Calculated properties

[DFT-r2SCAN] intermetallic Sc2CoGa8 (space group P4/mmm): mean Bader charge (Sc) = 1.41 e, mean Bader charge (Co) = -0.59 e, mean Bader charge (Ga) = -0.28 e
[DFT-r2SCAN] intermetallic La4Ni2Cu5 (space group P2/m): interband ε2 (0.5 eV) = 82, interband ε2 (0.75 eV) = 47, interband ε2 (1 eV) = 37, interband ε2 (1.25 eV) = 31, interband ε2 (1.5 eV) = 23, interband ε2 (2 eV) = 18
[DFT-r2SCAN] intermetallic Y3ZrAl8 (space group P3m1): states at the Fermi level per eV per atom of its element (Y 4d) = 0.79, states at the Fermi level per eV per atom of its element (Zr 4d) = 1.18, states at the Fermi level per eV per atom of its element (Al 3p) = 0.18
[DFT-r2SCAN] SrCd(SO4)2 (space group P-3): hole mass (in the ab plane) = 3.5 m_e, hole mass (along c) = 2.7 m_e
[DFT-r2SCAN] LaNbO4 (lanthanum niobium oxide) (space group Cmc21): mean Bader charge (La) = 2.23 e, mean Bader charge (Nb) = 2.86 e, mean Bader charge (O) = -1.27 e
[r2SCAN+rVV10 shifted to the HSE06 gap] C14H18F4I2N2S2 (space group P-1): onset of direct absorption at 1 per μm = 4.31 eV, calculated onset above band gap = 0.08 eV, onset of direct absorption at 10 per μm = 4.92 eV, direct absorption at 589 nm = 0.00 per μm, efficiency of an ideal solar cell 0.5 μm thick by direct absorption = 0.0 %
[DFT-r2SCAN] NaBS4O14 (space group P21/c): hole mass (along [101]) = 19 m_e, hole mass (along b) = 40 m_e
[r2SCAN+U+rVV10] Rb2MnHCl6 (space group I4/mmm): electron density of states mass = 3.1 m_e, effective density of conduction states at 300 K = 1.4e+20 per cm³, distance to the next conduction band of its spin = 2.03 eV, hole mass = 0.97 m_e, hole density of states mass = 2.6 m_e, effective density of valence states at 300 K = 1.1e+20 per cm³